According to PET-MAD-S 1.6 (machine-learned potential), orthorhombic Y₂ZnSi (yttrium zinc silicide) (space group No. 38) has a bulk modulus of 64 GPa.
At the r2SCAN+D4 level, orthorhombic Cd₂Mg₂S₃Se (space group No. 25) shows a static dielectric constant of 7.6.
At the LAK level, orthorhombic AgTlSe (silver thallium selenide) (space group No. 62) shows a calculated band gap of 1.14 eV.
In experiments on unstrained Zn2TiO4 (Fd-3m), the refractive index is 2.17 (at 589 nm). According to HSE06+BSE, cubic Zn₂TiO₄ (zinc titanium oxide) (space group No. 227) (cell parameters taken from Zn₂HfO₄) has a binding energy of the lowest direct exciton of 0.738 eV, an energy of the lowest bright exciton of 4.312 eV and a refractive index at 589 nm with excitons of 2.149.
According to HSE06, monoclinic Zn₂SSe (space group No. 5) has a calculated band gap of 2.76 eV.
According to CAM-B3LYP, rhombohedral LuScB₂O₆ (space group No. 148) (uniaxial strain ∥ [0001]: +1%, transverse dimensions constant) has a calculated band gap of 9.91 eV.
According to B1WC, tetragonal Sc₂ZnGeN₄ (space group No. 82) has a calculated smallest direct gap of 4.111 eV.
According to HSE06, K6O2S (space group P-31m) (at 3 GPa) has a calculated smallest direct gap of 2.213 eV.
According to vdW-DF3-opt2, LiAuS (space group Cmcm) has a transverse speed of sound in a polycrystal of 1.102 km/s and an elastic Debye temperature of 136.9 K.
At the HSE06 level, cubic perovskite SrFeO₃ (space group No. 221) shows a volume of 11.3 Å³ per atom.
At the r2SCAN level, LaTi2Si2C (space group P4/mmm) shows a volume of 17.0 Å³ per atom.
At the r2SCAN level, orthorhombic CdPbSnSe₂Te (space group No. 44) shows a density of states within about 0.4 eV of the Fermi level of 0.070 states/eV per atom and a highest zone-centre vibration of the computed cell of 144.0 cm⁻¹.